According to r²SCAN, the BeCdO2(102) surface (No. 122) (terminated by O over Cd2Be2O2, from the bulk band edges) has an ionization energy of 6.4 eV.